Computed values

Compound	Symmetry	Functional	Result
NaAcRuH₆	P3m1	r²SCAN	EFG tensor eigenvalue V_zz for Ru -1.95 ×10²¹ V/m²; electric field gradient asymmetry η at the ruthenium nucleus 0.00; Ru NQCC (absolute value) 21.7 MHz; highest NQR transition frequency for Ru 6.50 MHz
CaLa₂Cu₃	P4/mmm	r²SCAN	EFG tensor eigenvalue V_zz for La -3.29 ×10²¹ V/m²; electric field gradient asymmetry η at the lanthanum nucleus 0.00; La NQCC (absolute value) 16.4 MHz; highest NQR transition frequency for La 3.51 MHz
SrMgNiF₆	P3̄1c	r²SCAN+U	EFG tensor eigenvalue V_zz for Sr -3.32 ×10²¹ V/m²; electric field gradient asymmetry η at the strontium nucleus 0.00; Sr NQCC (absolute value) 24.5 MHz; highest NQR transition frequency for Sr 4.08 MHz; EFG tensor eigenvalue V_zz for Mg 0.26 ×10²¹ V/m²; electric field gradient asymmetry η at the magnesium nucleus 0.00
Cr₃Pd₁₂Zn	P4/mmm	r²SCAN	EFG tensor eigenvalue V_zz for Zn 0.24 ×10²¹ V/m²; electric field gradient asymmetry η at the zinc nucleus 0.00; Zn NQCC (absolute value) 0.707 MHz; highest NQR transition frequency for Zn 0.212 MHz